Calculated properties

[DFT (PBEsol)] YCoRhB2C (#119) (remark: doubtful: the average over energy may be far from the value at the Fermi level itself, and can even change the other way): DOS within ~0.4 eV of EF = 0.642 states/eV per atom
[SevenNet-0 (machine-learned potential)] TaMo2 (P4/mmm), (110) surface, 6.7 Å film: surface formation energy = 2.46 J/m^2
[WC] ZnBi2F8(010) slab (#12), film thickness 11.0 Å (remark: doubtful: the cell may not be fully relaxed): calculated E_gap = 4.22 eV
[HSE06 hybrid DFT] KMnCO3F (#188), Au-on-Mn substitution, substituted fraction x = 1/6 (remark: not the ground state): calculated largest eigenvalue gap in the neighborhood of the Fermi level = 2.153 eV, calculated HOMO-LUMO energy gap ΔEHL = 2.153 eV, total magnetic moment per cell = 24 μB, maximum local spin moment = 4.431 μB
[r²SCAN+SOC] BaAu2Ga2 (P4/nmm): DOS within ~0.4 eV of EF = 0.511 states/eV per atom
[r²SCAN+rVV10] Tl2Pt2O7 pyrochlore, Ga-on-Tl substitution, substituted fraction x = 1/8: substitution energy E_sub = -1.93 eV
[HSE06 hybrid DFT] CsKS (#62): median energy of optical transitions = 6.960 eV
[r2SCAN meta-GGA] In3BiS2SeTe3 (#44): average distance d_avg from Bi to the 6 nearest atoms = 2.990 Å
[HSE06 hybrid DFT] Nb6WPd(100) slab (#139), film thickness 6.9 Å: calculated E_gap = 0.00 eV
[HSE06 hybrid DFT] Ag4Al3GaTe8 (#8) (remark: doubtful: it includes the strain energy of another functional's geometry): heat of formation = -0.39 eV/atom
[GFN1-xTB (tight binding)] Al4As3P (#221): incompressibility = 91 GPa
[HSE03] MgCdZnS3(10-10) slab (#186), film thickness 3.4 Å: calculated minimum direct band gap = 2.180 eV
[r2SCAN meta-GGA] AuCu2InS4 (#121), neutral Au vacancy, 32-atom supercell: average outward displacement of the defect's nearest neighbors = -0.116 Å, maximum displacement of a host atom from its unrelaxed position = 0.116 Å
[rVV10] Mo2S3Te (Pmc21), sheet, 1 layer: cleaving energy = 0.47 J/m^2
[TM] A15 Nb3Te, I-on-Te substitution, substituted fraction x = 1/8: DOS within ~0.4 eV of EF = 0.551 states/eV per atom
[HSE06 hybrid DFT] Ni2Ge (#194), Ta-on-Ge substitution, 8.33% Ta-doped: DOS within ~0.4 eV of EF = 0.368 states/eV per atom
[DFT-LDA] Ga2AlBAs4(11-20) slab (#160), film thickness 7.7 Å: ionisation energy = 5.18 eV
[SevenNet-l3i5 (machine-learned potential)] HfTiS4 (#4): incompressibility = 65 GPa
[HSEsol] Ta2Mo (C2/m), (100) surface, 4.0 Å film: calculated E_gap = 0.00 eV
[DFT-LDA] Ga4N2PAs (Pm), neutral Ga-on-As antisite, 32-atom cell, from the pure elements (remark: doubtful: it includes the strain energy of another functional's geometry): defect formation energy = 1.04 eV
[GAM] V7Ru (#229), Mn-on-vanadium substitution (next to 8 V), substituted fraction x = 1/28: substitution energy E_sub = 0.03 eV
[DFT (PBEsol)] Sc8Pt4Cu2ZnCd (P2/m): longitudinal sound velocity vl (polycrystalline) = 4.560 km/s, polycrystalline shear wave velocity = 2.234 km/s, ΘD (elastic) = 287.5 K
[N12] ZrNi2P2 (#139): DOS within ~0.4 eV of EF = 0.358 states/eV per atom
[LAK] Y4Se3STe2 (#5) (remark: doubtful: it includes the strain energy of another functional's geometry): heat of formation = -1.97 eV/atom